Formula & Space group & Method & Density of states at the Fermi level [per eV per atom] \\
\hline
RhSn & P213 & r2SCAN meta-GGA & 0.22 \\
AsPd$_2$Se$_3$ & C2/m & r2SCAN meta-GGA & 0.36 \\